Simulation summary

transition-state theory on optB88-vdW//r2SCAN+rVV10 predicts that the reaction HfCp(NMe2)3 → C11H22HfN3* + H* (by C-H scission; HfCp(NMe2)3 = (cyclopentadienyl)tris(dimethylamido)hafnium) at a full inhibitor layer of CF3COOH (bound by CF3COOH → C2O2F3* + ½ H2; 6.1 per nm²), less one molecule per cell, on clean Cu(111) (1.48 nm² supercell, gas pressure 10 Pa) (remark: not checked against measurements; an unconfirmed saddle; the inhibitors move aside, over an unknown barrier; with estimated vibrations) has a log10 of the fraction of impinging molecules that react at 250 °C of -2.5. RPBE predicts that V_Zr-V_Si divacancy in ZrSi [Cmcm] (remark: not checked against measurements) has an E$_{bind}$ for Si vacancy and Zr vacancy (> 0 is attractive) of 0.60 eV. HSE gives Sn on Si's site next to interstitial C in diamond cubic Si [Fd-3m] (in its lowest form at each charge) (remark: a charge isn't stable at this strain) a defect level (0/-1) above E$_{v}$ with -2% biaxial strain in the (001) plane, in the energetically preferred orientation of 0.904 eV and a defect level (0/-1) above E$_{v}$ with +2% biaxial strain in the (001) plane, in the energetically preferred orientation of 0.906 eV. r2SCAN+rVV10 gives Pd adatom on free-standing monolayer 2H-WSe$_{2}$ (remark: not checked against measurements) a binding energy of the free neutral atom to the sheet (positive if bound) of 2.26 eV. CCSD(T)//PBE0-D3(BJ) gives the gas-phase reaction [InF3]2 → 2 InF3 a dissociation enthalpy (T = 298 K) of 203.1 kJ mol⁻¹. LDA on r2SCAN+rVV10 geometries predicts that an isolated slab with 6 metal-atom layers built from bulk P42/nmc ZrO$_{2}$ in the (110) orientation (indexed using lattice parameters 3.6, 3.6 and 5.2 Å, 1×2 simulation cell, nothing adsorbed, symmetry-restricted geometry) (remark: not checked against measurements) has an energy of the parent bulk crystal relative to the bulk monoclinic (P21/c) phase of 54.7 meV per cation. HSE gives a Si atom (bonded to 3 Si at 2.33 to 2.38 Å; 0.0 Å from the defect's centre; 1.4 Å into the Si from the interface) at a Si dangling bond (backed by three Si) (charge 0; spin moment 1 μB; 1.4 Å into the Si from the interface) in a stack of nitrided SiO$_{2}$ layer on (001)-oriented Si (remark: one small model of the interface) a ground-state intrinsic atomic orbital charge q$_{IAO}$ of Si of -0.03 e. r2SCAN + SOC gives Pd$_{3}$TlH [Pm$\bar{3}$m] (r2SCAN lattice parameters and atomic positions) a Fermi velocity averaged over the Fermi surface of 6.50 ×10⁵ m/s. transition-state theory on optB88-vdW//r2SCAN+rVV10 predicts that the reaction O-[C3H9Si]* + Ru(EtCp)(dmpd) → O-Ru(EtCp)* + [C3H9Si]dmpd (Ru(EtCp)(dmpd) = (2,4-dimethylpentadienyl)(ethylcyclopentadienyl)ruthenium) at a full inhibitor layer of (dimethylamino)trimethylsilane (bound by SiMe3(NMe2) + H* → SiC3H9* + C2H7N; 0.7 per nm²) on model SiOCH: methylated a-SiO$_{2}$, 2.8 Si-CH$_{3}$ nm⁻², 1.4 OH nm⁻² (1.45 nm² supercell, gas pressure 10 Pa) (remark: not checked against measurements; one patch of a glass that a learned potential made; the slab may have a lower form; with estimated vibrations) has a log k (base 10, k in s⁻¹) for the surface reaction from the adsorbed state at 250 °C of -16.3. r²SCAN predicts that an O atom (bonded to 1 Ga and 2 Zn; 3.73 Å from the defect) at interstitial H (charge +1; as a hydroxyl; nearest metals Zn at 2.3 Å, Ga at 2.4 Å, Zn at 2.6 Å, Zn at 2.8 Å and Ga at 3.1 Å) in amorphous gallium zinc oxide with an atomic Ga:Zn ratio of 2:1 (remark: not checked against measurements; a learned potential made the glass; without the cell's charged background, about 0.2 eV higher per unit of positive charge; with the core hole its sign may differ) has an initial-state O 1s core-level shift (CLS) from the mean O binding energy in the defect-free film of -0.56 eV and an O 1s BE shift (initial state only, same atom, defective minus pristine) of 0.18 eV. HSE06 on r2SCAN geometries predicts that the Si knock-on in Si$_{3}$N$_{4}$ (β-Si$_{3}$N$_{4}$ structure, supercell of 182 atoms at 0 K, struck atom bound to 4 N and launched with 74 eV at approx. 3° to [$\bar{1}$010], 55° from the vector to a bonded atom, N at forward distance 3.2 Å and lateral offset 0.9 Å, one simulation) (remark: not checked against measurements) has a max. PE over trajectory frames (perfect lattice taken as zero) of 55.14 eV. optB88-vdW//rev-vdW-DF2 gives the reaction Rh(CH2CHCH2)2* + O* → Rh(CH2CHCH2)(CH2CHCH)* + OH* on Rh(111) (remark: the same calculation in rev-vdW-DF2 missed its lab check) an activation energy relative to the separately adsorbed reactants of 1.53 eV.